Q: What does r2SCAN meta-GGA give for SrIr2P2 (strontium iridium phosphide) (P3_221)?
A: The energy separation ΔE to the next valence band is 0.26 eV.

Task: estimate the r2SCAN shifted to the HSE06 gap with spin–orbit coupling result for BiSF (P63mc).
Answer: long-wavelength index of refraction 2.72, electronic dielectric constant 7.42, real refractive index (589 nm) 3.25, long-wavelength Δn 0.069, birefringence at a wavelength of 589 nm 0.293 and threshold energy for direct absorption of 1 per micrometer 2.04 eV

Task: estimate the r2SCAN+rVV10 result for BaPt2Se3 (P41212).
Answer: E_f -1.0 eV per atom

Task: estimate the r2SCAN+U result for YMnF5 (yttrium manganese fluoride) (C2/c).
Answer: electron density-of-states effective mass 0.64 m0, effective density of states at the conduction band edge at room temperature 1.3e+19 cm^-3, energy offset of the next same-spin conduction band 1.11 eV, density of states effective mass of holes 27 m0, valence-band effective DOS at room temperature 3.5e+21 cm^-3 and energy separation to the next valence band of the same spin 0.54 eV

Task: estimate the r2SCAN+rVV10 result for MnCr2VTe6 (R3).
Answer: spontaneous magnetization 0.55 T and spin polarization at EF 95 %

Task: estimate the r2SCAN+rVV10 result for Y2OI3 (C2/m).
Answer: Bader volume averaged over Y sites 16.0 Å³, Bader volume averaged over O sites 14.0 Å³ and Bader volume averaged over I sites 48.7 Å³

Task: estimate the HSE06 hybrid DFT result for CdMnSnCl6 (cadmium manganese tin chloride) (P-31c).
Answer: theoretical lowest direct bandgap 3.82 eV and theoretical band gap with SOC 3.66 eV

Q: What does r2SCAN meta-GGA give for the Y-Pd-Ag compound Y3Pd12Ag (P4/mmm)?
A: The bulk modulus B is 141 GPa.

Q: What does r2SCAN meta-GGA give for Gd2(CN2)3 (R-3c)?
A: The highest spin moment in any atom-centred sphere is 6.88 μB and the min E(other magnetic orders) − min E(altermagnetic orders) is -2.2 meV per magnetic atom.

Task: estimate the r2SCAN meta-GGA result for Heusler Pd2TiIn.
Answer: λ at the reflectance dip 440 nm and dip reflectance 36 %

Task: estimate the r2SCAN meta-GGA result for the Zn-Ga-Sn compound Zn2Ga6Sn (P4/mmm).
Answer: ε2 at 0.5 eV excluding the intraband (Drude) term 239, ε2 at 0.75 eV excluding the intraband (Drude) term 120, ε2 at 1 eV excluding the intraband (Drude) term 58, ε2 at 1.25 eV excluding the intraband (Drude) term 48, ε2 at 1.5 eV excluding the intraband (Drude) term 42 and ε2 at 2 eV excluding the intraband (Drude) term 23

Task: estimate the r2SCAN meta-GGA result for the Ag-Ga-Sn compound AgGa4Sn (C2/m).
Answer: density of states at the Fermi energy including spin-orbit interaction 0.35 per eV per atom

Task: estimate the r2SCAN meta-GGA result for the Y-Mg-Ir-Ga compound Y2MgIr3Ga4 (P-4m2).
Answer: ε2 at 3 eV excluding the intraband (Drude) term 10 and ε2 at 5 eV excluding the intraband (Drude) term 7.5

Q: What does HSE06 hybrid DFT give for CsTlSc2Br8 (cesium thallium scandium bromide) (R-3)?
A: The theoretical lowest direct bandgap is 4.79 eV, the theoretical band gap with SOC is 4.54 eV and the theoretical spin-orbit-corrected direct band-gap energy is 4.66 eV.

Task: estimate the r2SCAN meta-GGA result for Nb2VRu3 (P4/mmm).
Answer: mean imaginary part of the interband dielectric function from 800 to 2500 nm 47

Task: estimate the r2SCAN meta-GGA result for ordered In0.5Al0.5F2 (I4/mcm).
Answer: theoretical density 4.41 g cm⁻³